DFT results

intermetallic Hf$_{7}$Ta (Im$\bar{3}$m, #229) was studied in LDA (VWN) (remark: doubtful: it includes the strain energy of another functional's geometry), where its energy of mixing from Ta and Hf in the Im-3m structure equals 29.14 meV/atom.